Q: What does DFT-PBEsol give for monoclinic Mg3Cd2Zn3Se8 (space group Cm) (pressure: 12 GPa)?
A: The electron effective mass m* is 0.14 m_e.